First-principles data

1. BiCaPd, (100) film, slab thickness of about 11 Å, indexed in the ordered cell, Bi atoms nearest the surface replaced with Sb: DFT-PBEsol calculated band-gap energy 0.00 eV
2. Ba2LaRuO6 (space group R-3), Zn substituting for Ru, 1 in 4: DFT-HSE06 (remark: not the ground state) calculated maximum bandgap in the neighbourhood of the Fermi energy 1.075 eV, calculated energy gap between occupied and unoccupied states 0.000 eV, highest spin magnetic moment among all atomic sites 1.708 Bohr magnetons
3. CsCu3S2 (space group P-3m1), As substituting for S, 1 in 12: DFT-HSE06 (remark: doubtful) total spin moment per cell 0.000 Bohr magnetons, highest spin magnetic moment among all atomic sites 0.000 Bohr magnetons
4. trigonal CoNi2Si3V3(11-20) slab (space group P3m1, No. 156), d_slab = 5.6 Å: DFT (LDA) E_vac − EF 4.67 eV
5. orthorhombic Al2In2NP3 (space group Pmm2, No. 25), neutral point defect In_Al, 32-atom supercell, elemental reference states: DFT-HSE06 (remark: doubtful: it includes the strain energy of another functional's geometry) defect formation enthalpy ΔHf 1.30 eV
6. rhombohedral PSc2Te2 (space group R-3m, No. 166), sheet, 3-layer slab: HSE06+D3(BJ) (remark: doubtful) E_vac − EF 5.77 eV
7. hexagonal AlCCrTi (space group P-6m2, No. 187): DFT-PBEsol incompressibility 170 GPa
8. orthorhombic Au5MgPd2 (space group Pbam, No. 55), neutral point defect Au_Pd, 32-atom supercell, elemental reference states: AM05 (remark: doubtful: it includes the strain energy of another functional's geometry) defect formation enthalpy ΔHf 0.26 eV
9. FeNiTi4, (110) film, about 8 Å thick, with copper in place of the outermost iron: DFT-PBEsol calculated band-gap energy 0.00 eV
10. tetragonal Mg3RhSc4(110) slab (space group P4/mmm, No. 123), d_slab = 11.5 Å: DFT-PBEsol (remark: doubtful) total magnetic moment per atom 0.02 Bohr magnetons per atom
11. SrSiV2O8 (space group P-3), neutral Cu interstitial, 36-atom cell: DFT-PBEsol (remark: doubtful: the result may have an error that comes from the set-up or the analysis) highest spin magnetic moment among all atomic sites 0.172 Bohr magnetons
12. tetragonal PtRh2Ru (space group I4/mmm, No. 139), point defect Zn_Pt, doped with 12.5% zinc: DFT-PBEsol density of states within about 0.4 eV of the Fermi energy 1.114 states/eV per atom
13. hexagonal SiTaV (space group P-62m, No. 189): PBEsol+SOC density of states within about 0.4 eV of the Fermi energy 0.848 states/eV per atom, highest spin magnetic moment among all atomic sites 0.633 Bohr magnetons, max. abs. orbital moment on a single atom 0.043 Bohr magnetons
14. GaAlS2Se (space group Cm), Pb substituting for Al, 1 in 6: MACE-MPA-0 (machine-learned potential) substitutional energy 2.33 eV
15. β′-MoO3 (space group P21/c), Ru substituting for Mo (site 2 of 2), 1 in 8: DFT-HSE06 calculated maximum bandgap in the neighbourhood of the Fermi energy 1.705 eV, calculated energy gap between occupied and unoccupied states 1.705 eV, total spin moment per cell 2 Bohr magnetons, highest spin magnetic moment among all atomic sites 0.838 Bohr magnetons [lab value: undoped MoO3 (Pnma): band gap = 2.9 eV]
16. tetragonal La2MgPt3Zn4 (space group P-4m2, No. 115), neutral point defect La_Zn (site 2 of 3), cell size N_atoms = 30: DFT-r2SCAN average outward movement of the atoms coordinating the defect site 0.136 Å, largest host-atom relaxation distance 0.189 Å
17. orthorhombic Hg2Te3Zn (space group Cmc21, No. 36): DFT-r2SCAN ρ 7.123 g/cm3, average distance from each atom to its closest neighbor 2.711 Å, a 13.57 Å, b 7.845 Å, c 7.440 Å, average bond length from Zn to its 4 closest atoms 2.651 Å
18. hexagonal Al6CoNi (space group P-6m2, No. 187), point defect Fe_Ni, sublattice concentration 1/4: vdW-DF density of states within about 0.4 eV of the Fermi energy 0.292 states/eV per atom
19. TiSiO4 (space group P-421m): DFT-HSE06 formation enthalpy -2.90 eV/atom
20. trigonal GeInO3(10-10) slab (space group P-31m, No. 162), d_slab = 9.2 Å: DFT (LDA) (remark: doubtful: it includes the strain energy of another functional's geometry) surface energy σ 1.29 J/m²
21. monoclinic Br10HfI2Ti3 (space group Cm, No. 8): rVV10 total magnetic moment per atom 0.10 Bohr magnetons per atom
22. hexagonal Ge3Hf5 (space group P63/mcm, No. 193), point defect In_Ge, sublattice concentration 1/12: DFT-HSE06 density of states within about 0.4 eV of the Fermi energy 0.370 states/eV per atom
23. CsLiI2 (space group Immm), neutral Cs vacancy, 32-atom cell: DFT-r2SCAN average outward movement of the atoms coordinating the defect site 0.034 Å, largest host-atom relaxation distance 0.245 Å
24. Pd2Si2Y, (100) film, about 8 Å thick, with platinum in place of the outermost palladium: HSEsol density of states within about 0.2 eV of the Fermi energy 0.358 states/eV per atom
25. monoclinic HfTe8VZr2 (space group P2/m, No. 10), neutral point defect Vac_Te (site 1 of 4), cell size N_atoms = 24: PBEsol+DMFT largest paramagnetic-state d-shell local moment at long times 2.427 Bohr magnetons, max. d-shell μ_inst 2.803 Bohr magnetons
26. cubic AlFe3 (space group Fm-3m, No. 225), point defect Pt_Al, sublattice concentration 1/8: DFT-PBEsol density of states within about 0.4 eV of the Fermi energy 0.998 states/eV per atom, spin polarisation of the electronic states near the Fermi level -24.61 %, total spin moment per cell 48.64 Bohr magnetons, highest spin magnetic moment among all atomic sites 2.411 Bohr magnetons
27. SrCrF5 (space group C2/c), neutral F interstitial, 28-atom cell: r2SCAN+rVV10 total spin moment per cell 11 Bohr magnetons, highest spin magnetic moment among all atomic sites 2.483 Bohr magnetons
28. In3Al2NP4 (space group Cm), (010) surface, 3.9 Å film: DFT-r2SCAN IP 5.95 eV
29. Bi2FeAlO6 (space group R-3), neutral Al-on-Fe antisite, 40-atom cell: PBEsol+SOC (remark: not the ground state) total spin moment per cell 14.98 Bohr magnetons, highest spin magnetic moment among all atomic sites 3.960 Bohr magnetons, max. abs. orbital moment on a single atom 0.020 Bohr magnetons
30. hexagonal AsC2Hf4Sb (space group P-6m2, No. 187), point defect Ti_Hf (site 1 of 2), sublattice concentration 1/16: WC (remark: doubtful: it includes the strain energy of another functional's geometry) substitutional energy 0.29 eV
31. Ti3MoC4 (space group R-3m), neutral C vacancy (next to 6 Ti), 32-atom cell, from the pure elements: r2SCAN+SOC defect formation enthalpy ΔHf 1.20 eV
32. auricupride (AuCu3), point defect Fe_Cu, sublattice concentration 1/24: DFT-PBEsol density of states within about 0.4 eV of the Fermi energy 0.375 states/eV per atom, spin polarisation of the electronic states near the Fermi level -21.72 %, total spin moment per cell 2.456 Bohr magnetons, highest spin magnetic moment among all atomic sites 2.783 Bohr magnetons